Be2SnPbSb4 (I-4, tetragonal) by vdW-DF2 -> energy of formation 0.06 eV per atom